We ran optB88-vdW on CsCaP [P4/nmm] and found that its directionally averaged hole effective mass (harmonic mean) is 1.154 m₀, its Voigt–Reuss–Hill shear modulus is 13.55 GPa, its Young's modulus (Voigt–Reuss–Hill average) is 34.73 GPa, its stiffness matrix element C11 is 52.30 GPa and its stiffness matrix element C12 is 11.41 GPa.